First-principles data

| Formula | Symmetry | Case | Theory | Remark | Defect formation energy [eV] |
|---|---|---|---|---|---|
| Ge2SiC | Pm | V_C (q = 0) (site 1 of 3), 24-atom cell, from the pure elements | HSE | doubtful: it includes the strain energy of another functional's geometry | 0.33 |
| HfPbTl2Se4 | C2/c | Hf_i (q = 0), 32-atom cell, from the pure elements | PET-OMAD-S (machine-learned potential) | - | 1.60 |
| In3PdRh2Mg3 | P-62m | Pd_In (q = 0), 27-atom cell, from the pure elements | HSE | doubtful: it includes the strain energy of another functional's geometry | -0.04 |
| CoTlB2O6 | R-3 | V_B (q = 0), 30-atom cell, from the pure elements | r²SCAN+rVV10 | doubtful: it includes the strain energy of another functional's geometry | 8.70 |